DFT results

An O atom (bonded to 3 Ga and 1 Zn; to 2 Ga and 1 Zn without the defect; 2.50 Å from the defect) at interstitial H (charge -1; as H on metal; nearest metals Ga at 1.7 Å, Ga at 2.0 Å, Ga at 2.5 Å, Zn at 2.9 Å and Ga at 3.1 Å) in amorphous gallium zinc oxide with an atomic Ga:Zn ratio of 5:1 was studied in LAK on r²SCAN geometries (remark: such values missed their lab check; a learned potential made the glass; usually not the lowest form at this charge), where its ¹⁷O NMR quadrupolar coupling parameter C_Q equals 3.46 MHz.
An O atom (bonded to 2 In and 2 Ga at 1.86 to 2.39 Å) in amorphous indium gallium oxide with an atomic In:Ga ratio of 2:1 (defect-free quenched configuration #1) was studied in r²SCAN (remark: such values missed their lab check; a learned potential made the glass), where its ¹⁷O NMR quadrupolar coupling parameter C_Q equals 3.40 MHz and its EFG asymmetry parameter η equals 0.76.